DFT results

r2SCAN+U predicts that FeCrV2O8 [P1, triclinic] has a density of 4.56 g/cm³ and an energy above competing phases of 82 meV/atom.
r2SCAN+rVV10 predicts that Nb2OTe2 [P2_1/m, monoclinic] has a net moment of 0.0 μB/atom.
r2SCAN predicts that niobium oxyphosphate [P-4m2, tetragonal] has an energy of formation of -2.7 eV/atom.
r2SCAN+rVV10 predicts that BiPtTiO6 [C2] has a calculated least direct gap of 0.91 eV.
r2SCAN predicts that a (190)-oriented Cs3TlSc2Te6 surface [C2/c, monoclinic] has a surface energy of 0.1 J/m2.
r2SCAN, by a search for non-collinear orders predicts that LaTaTcO6 [P1, triclinic] has a net moment with spins free to turn of 0.00 μB per formula unit.
r2SCAN+DMFT at 600 K with a fixed double counting, paramagnetic predicts that CoNi5 [F-43m, cubic] (double counting: fixed, bands: r2scan, kelvin: 600) has a paramagnet's gap by DMFT of 0.0 eV.
r2SCAN predicts that V2FeIr [P42/mmc] has a density of 10.99 g/cm³, an energy above competing phases of 56 meV/atom, a cohesive energy of 5.66 eV/atom and a states at Fermi level of 0.52 per eV per atom.
r2SCAN predicts that BaCoN [Cmcm, orthorhombic] has a net moment of 0.0 μB/atom.
r2SCAN+U gives Zn2Ni2O5 [C2/m, monoclinic] a calculated least direct gap of 0.75 eV.
r2SCAN+rVV10 gives Au2Sb [P21/m] a volume of 22 Å³/atom.
r2SCAN+rVV10 gives Bi2Sn2O5 [P2_1, monoclinic] a density of 8.25 g/cm³, an energy above competing phases of 66 meV/atom, a cohesive energy of 4.42 eV/atom and a states at Fermi level of 0.02 per eV per atom.
r2SCAN gives ZrNiCu2 [I4/mmm, tetragonal] a net moment of 0.0 μB/atom.
r2SCAN predicts that Cs2SiP2 [Ibam] has a shear modulus of 8 GPa and a Young's modulus of 22 GPa.
r2SCAN+rVV10 predicts that K4Mg2OsTaO6F6 [P3m1, trigonal] has a density of 4.93 g/cm³, an energy above competing phases of 96 meV/atom and a cohesive energy of 5.17 eV/atom.
r2SCAN gives a (121)-oriented orthorhombic lanthanum yttrium oxide surface a surface energy of 1.1 J/m2.